Computed values

Q: What does r²SCAN+rVV10 give for InAlSb<sub>2</sub> (I-42d)?
A: The formation energy is -0.2 eV/atom.

Q: What does r2SCAN give for SmTiO<sub>2</sub>N (Pmn2<sub>1</sub>)?
A: The formation energy is -3.0 eV/atom.

Task: estimate the r²SCAN+rVV10 result for Li2TaNbO4 (Pm).
Answer: volume 10 Å³/atom

Task: estimate the HSE06+D3 result for TeS (P3<sub>2</sub>21).
Answer: calculated least direct gap 1.36 eV, calculated band gap with spin-orbit coupling 1.03 eV, density 5.02 g/cm³ and energy above competing phases 62 meV/atom

Task: estimate the HSE06 result for magnesium hafnate (MgHfO<sub>3</sub>) (R3c).
Answer: calculated band gap 6.9 eV

Q: What does r²SCAN+rVV10 give for Ca<sub>2</sub>CdSnTe<sub>4</sub> (102) (P4/mmm)?
A: The surface energy is 0.5 J/m2.

Task: estimate the r2SCAN result for MoFe<sub>6</sub>Sb<sub>4</sub> (I4mm).
Answer: bulk modulus 76 GPa

Q: What does HSE06 give for Nd<sub>3</sub>YAl<sub>4</sub>O<sub>12</sub> (R-3c) (remark: 4f moments left out)?
A: The net magnetic moment is 0.0 μB/atom.

Task: estimate the a hydrogen-like model (on r²SCAN's band mass) result for a Na interstitial defect in Zn<sub>3</sub>BeO<sub>4</sub> (I-42m) (remark: a hydrogen-like estimate).
Answer: defect's donor level, below the conduction-band bottom 0.05 eV and defect's deepest level, from the nearer band edge 0.05 eV

Q: What does r2SCAN give for the (1 0 3) facet of praseodymium ruthenium silicide (PrRu2Si2) (#129)?
A: The work function is 4.0 eV.

Task: estimate the r2SCAN result for Mo<sub>3</sub>N<sub>4</sub> (P6<sub>3</sub>mc).
Answer: net magnetic moment 0.0 μB/atom

Q: What does r2SCAN give for the (100) surface of Sr2LaVO3N2 (P21/c) (remark: on (100), next to O and Sr)?
A: The barrier to splitting gaseous H2 in r2SCAN is 0.23 eV, the barrier to splitting adsorbed H2 in r2SCAN is 0.36 eV, the transition-state energy for splitting H2 in r2SCAN is 0.23 eV and the energy of H2's fragments side by side in r2SCAN is 0.09 eV.

Task: estimate the r²SCAN+U+rVV10 result for ferric orthophosphate (FePO<sub>4</sub>) (P-1).
Answer: shear modulus 33 GPa and Young's modulus 79 GPa

Q: What does HSE06 give for LaNdO<sub>3</sub> (P3m1)?
A: The density is 6.93 g/cm³ and the energy above competing phases is 25 meV/atom.

Q: What does r²SCAN+U give for Ba2BiCuO6 (Fm-3m)?
A: The bulk modulus is 128 GPa.

Task: estimate the r²SCAN+rVV10 result for Sb2TeSe5 (Cmcm).
Answer: formation energy -0.1 eV/atom